SiCl$_{2}$SiCl$_{3}$ on Si-terminated tetragonal MoSi$_{2}$(112) with 9.7 preadsorbed O atoms per nm², supercell area of 1.24 nm² / rev-vdW-DF2 (remark: the surface itself rearranges; the layer rearranges into a lower form than its reference; the layer has a lower arrangement that the search missed; the search may have missed a lower arrangement of the layer; may include a further rebuilding of the surface) / adsorbate net charge from Bader charge analysis: -0.13 e / work-function difference between the surface with and without the adsorbate: 0.10 eV / wavenumber of the stiffest harmonic adsorbate mode: 576 1/cm
CHOH(ads) on Al$_{3}$Ta(110) with Al termination / rev-vdW-DF2 / adsorbate net charge from Bader charge analysis: -1.48 e / ΔΦ upon adsorption (1 adsorbate per 1.4 nm²): -0.11 eV / wavenumber of the stiffest harmonic adsorbate mode: 3464 1/cm
MeOH adsorbed on amorphous Al2O3 with 7.2 F per nm², 0.90 intact molecules per nm² / r²SCAN+rVV10 (remark: one small patch, and a learned potential made the glass; the surface is metastable, as it has a lower form) / Q$_{Bader}$(adsorbate), net: 0.03 e / change in vacuum level on adsorption: -0.97 eV
Co(CO)3(NO) adsorbed on bare Mo(110), coverage 0.89 per nm², intact / r²SCAN+rVV10 / Q$_{Bader}$(adsorbate), net: -3.31 e / ΔΦ$_{ads}$: 0.49 eV
SiH2(NHtBu)2 adsorbed on amorphous Si3N4 with 4.3 NH2 and 4.3 NH per nm², 0.43 intact molecules per nm² / r²SCAN+rVV10 (remark: one small patch, and a learned potential made the glass; the surface is metastable, as it has a lower form) / Q$_{Bader}$(adsorbate), net: -0.02 e / change in vacuum level on adsorption: 0.11 eV
SiCH₃ on Ni-terminated δ-Ni₂Si(100), axes b < a < c / rev-vdW-DF2 / adsorbate net charge from Bader charge analysis: 0.39 e / ΔΦ upon adsorption (1 adsorbate per 1.05 nm²): -0.29 eV / wavenumber of the stiffest harmonic adsorbate mode: 3040 1/cm
H2 adsorbed on Al-terminated RuAl(100) precovered with 1.9 tmm per nm², 1.07 nm² cell, tmm: trimethylenemethane / rev-vdW-DF2 / adsorbate net charge from Bader charge analysis: -0.02 e / work-function difference between the surface with and without the adsorbate: -0.02 eV / wavenumber of the stiffest harmonic adsorbate mode: 4238 1/cm
C$_{2}$H$_{2}$ on Rh(111) with 23.8 preadsorbed B atoms per nm², supercell area of 1.01 nm² / rev-vdW-DF2 (remark: the surface itself rearranges; the layer rearranges into a lower form than its reference; the layer has a lower arrangement that the search missed) / adsorbate net charge from Bader charge analysis: -1.25 e / work-function difference between the surface with and without the adsorbate: -0.34 eV / wavenumber of the stiffest harmonic adsorbate mode: 3042 1/cm